compound; symmetry; functional; result
KPbVBr6; P-31c, #163; r2SCAN+U+rVV10 shifted to the HSE06 gap; "index of refraction at 589 nm for light polarized perpendicular to the c-axis 2.22; refractive index at 589 nm for light polarized along c 1.99"
Sc3SnS6; R-3, #148; r2SCAN + spin-orbit coupling; "valence-band spin splitting 0.00 meV; linear-in-k valence-band spin-splitting parameter 0.00 eV Å; spin-splitting energy ΔE (CB) 0.00 meV; CB spin-splitting coefficient α 0.00 eV Å"
magnesium bismuthate (Bi2MgO6); P42/mnm, #136; r2SCAN meta-GGA; "mean Bader basin volume V_Bader of Bi 12.6 Å³; mean Bader basin volume V_Bader of Mg 4.7 Å³; mean Bader basin volume V_Bader of O 14.1 Å³"
Mg2Ag8Zn; Imm2, #44; r2SCAN meta-GGA; "silver 4d occupation number per atom 9.9; centre of gravity of the occupied Ag 4d states with respect to the Fermi energy -4.99 eV; zinc 3d occupation number per atom 10; centre of gravity of the occupied Zn 3d states with respect to the Fermi energy -7.53 eV"
MnRhIrAl; F-43m, #216; r2SCAN meta-GGA; "manganese 3d occupation number per atom 5.5; centre of gravity of the occupied Mn 3d states with respect to the Fermi energy -2.98 eV; rhodium 4d occupation number per atom 8.4; centre of gravity of the occupied Rh 4d states with respect to the Fermi energy -2.99 eV; iridium 5d occupation number per atom 8.2; centre of gravity of the occupied Ir 5d states with respect to the Fermi energy -3.22 eV"
K2NaTaTe4; I-42m, #121; r2SCAN+rVV10; "electric field gradient (EFG) Vzz at potassium nuclei -1.74 ×10²¹ V/m²; η of the EFG at K 0.63; size of the K NMR quadrupolar coupling CQ 2.54 MHz; frequency of the uppermost K NQR line 1.35 MHz; electric field gradient (EFG) Vzz at sodium nuclei -0.79 ×10²¹ V/m²; η of the EFG at Na 0.00"
Pt2ZnAl; P4/mmm; r2SCAN meta-GGA; "size of the Al NMR quadrupolar coupling CQ 2.90 MHz; frequency of the uppermost Al NQR line 0.871 MHz"
BaPdAuSb2; P21/m, #11; r2SCAN+rVV10; "width of the energy range where the principal components of Re ε differ in sign 0.00 eV; mean imaginary part of the interband dielectric function from 800 to 2500 nm 32"
ScZrAl2; P4/mmm, #123; r2SCAN meta-GGA; mean imaginary part of the interband dielectric function from 800 to 2500 nm 27
Ca5Pd; Pnma, #62; r2SCAN meta-GGA; "palladium 4d occupation number per atom 9.7; centre of gravity of the occupied Pd 4d states with respect to the Fermi energy -3.06 eV"
La4Ir2Sn; Cmcm; r2SCAN meta-GGA; "real part of the dielectric function at 633 nm 4.1; imaginary part of the dielectric function at 633 nm 16"
Ti6NiSb2; P-62m; r2SCAN meta-GGA; "size of the Sb NMR quadrupolar coupling CQ 77.1 MHz; frequency of the uppermost Sb NQR line 23.1 MHz"
CoHf3Se6; R-3; r2SCAN meta-GGA; density of states at the Fermi level 0.35 per eV per atom
Sr2ZnGaN; P21/m, #11; r2SCAN meta-GGA; B0 43 GPa
Ba4GdSbO8; Cmmm, #65; HSE06 hybrid DFT; computed band gap Eg 4.48 eV
Tl3CrBr6; P21/c, #14; r2SCAN+U+rVV10; "Cr spin moment magnitude (with SOC) 2.92 μ_B; total spin moment M_spin with spin–orbit coupling (SOC) 3.00 μB per formula unit"
C12H13NO3RuSi; P-1; r2SCAN+rVV10; "electron effective mass in a direction tilted 12 degrees from the c axis 6.4 mₑ; electron m* at 22° relative to [1−10] 11 mₑ; electron m* at 18° relative to [11−1] 39 mₑ"
Nb4MoMn; P4/mmm, #123; r2SCAN meta-GGA; "size of the Mn NMR quadrupolar coupling CQ 22.3 MHz; frequency of the uppermost Mn NQR line 6.70 MHz"
TaGeSi; P4/nmm; r2SCAN meta-GGA; "wavelength of the dip in R(λ) 720 nm; reflectivity at the dip wavelength 36 %"
NiAu2Zn4; I4/mmm, #139; r2SCAN meta-GGA; "small-sphere absorption in water over the 400–700 nm range 26 μm²/μm³; small-sphere absorption in water over the 700–1350 nm range 2.5 μm²/μm³"
Ti4Ge(PO4)6; R3, #146; r2SCAN+U; mn* parallel to the (001) plane 28 mₑ
ordered AgSn0.5Ge0.5S2; Pmn21, #31; r2SCAN meta-GGA; "dNN(Ge–S) 2.21 Å; dNN(Ag–S) 2.56 Å; dNN(Sn–S) 2.62 Å"
Sb5Se8; F-43m; r2SCAN+rVV10; "imaginary dielectric function ε2 (interband only) at 0.5 eV 0.28; imaginary dielectric function ε2 (interband only) at 0.75 eV 10; imaginary dielectric function ε2 (interband only) at 1 eV 5.7; imaginary dielectric function ε2 (interband only) at 1.25 eV 4.0; imaginary dielectric function ε2 (interband only) at 1.5 eV 12; imaginary dielectric function ε2 (interband only) at 2 eV 7.7"
Cu2HfSeS2; C2/m, #12; r2SCAN meta-GGA; B 53.5 GPa